DFT results

At the r2SCAN+rVV10 level, the reaction Hf-O + H2S → Hf-SH + H-O of one molecule with one Hf-O bond in a-HfSiO4 (at one 1.97 Å bond picked for a low product, with the attacked Hf bonded to 6 O, and the leaving O to 2 Hf at an angle of 107° to the bond, at the transition state) (remark: a learned potential made the glass; other bonds change too; the attacked bond doesn't fully break) shows a partial charge of the attacked hafnium from Bader analysis of 2.65 e, a net Bader charge on the departing O of -1.21 e, a Bader charge q of the S from the incoming molecule of -0.54 e and a Bader charge of the transferred hydrogen of 0.38 e.

At the r2SCAN+rVV10 level, the reaction Hf-O + H2 → Hf-H + H-O of one molecule with one Hf-O bond in a-HfAl2O5 (at one 2.09 Å bond picked for a low transition state, with the attacked Hf bonded to 6 O, and the leaving O to 2 Al and 1 Hf at angles of 99° and 111° to the bond, with the molecule beside it, before it reacts) (remark: a learned potential made the glass) shows a partial charge of the attacked hafnium from Bader analysis of 2.68 e, a net Bader charge on the departing O of -1.53 e, a net Bader charge on the reacting molecule's attacking H of -0.03 e and a Bader charge of the transferred hydrogen of 0.01 e.